formula	space group	functional	shear modulus G [GPa]	Young modulus [GPa]
Ir3Fe	Pm-3m, no. 221	r²SCAN	162	412
GaCaN	P4/nmm, no. 129	r²SCAN	57	139